Computed values

| compound | symmetry | case | method | lowest optical-branch frequency at the BZ center (negative for an imaginary mode) [cm^-1] | average high-frequency dielectric constant | orientationally averaged refractive index in the long-wavelength limit |
|---|---|---|---|---|---|---|
| Li$_2$ZnTi$_3$O$_8$ | P2$_1$3, cubic | -1.6% isotropic strain within the (001) plane | r²SCAN | 98.36 | 4.611 | 2.147 |